Simulation summary

Crystal	System	Method	Remark	Result
wurtzite ZnO	silver-on-zinc substitution complexed with a fluorine-on-oxygen substitution, charge +1, spin 1/2, about Cs symmetry, nucleus: O with 3 Zn at 1.98 to 1.99 Å and 1 Ag at 2.14 Å, 2.14 Å from the atom with the most spin	DFT-HSE06	-	net p-electron spin within the atom's projector augmented-wave sphere 0.206 electrons
a single Co adatom on Ru(0001) with Ir in a quarter of its top layer	-	DFT-PBEsol	the same calculation in r2SCAN+rVV10 missed its lab check on metal adatoms; the added element's arrangement is assumed	energy change on adsorbing an isolated atom on the surface (negative if bound) -4.721 eV